First-principles data

| crystal | case | method | remark | stable charge with the Fermi level at the VBM of amorphous ZrO2 [e] | stable charge with the Fermi level at the CBM of amorphous ZrO2 [e] |
|---|---|---|---|---|---|
| V_O near the a-ZrO₂/a-Al₂O₃ interface | 3-coordinated site (all Al) in amorphous Al₂O₃, 5.2 Å away from interface 2 | HSE06 | one site in one model; shallow levels aren't counted; a lower structure may be missing | 2 | 0.00 |